- SrTb1.5Sc0.5S4 (Pnma, no. 62), random alloy: HSE06 (remark: 4f levels left out) calculated band-gap bowing 0.01 eV